Simulation summary

According to r²SCAN, Pd1 Pt2 Rh1 (space group P4/mmm) has an absolute spin polarisation at the Fermi level of 23 % and an E(lowest non-FM order) − E(FM) of 9 meV per magnetic atom.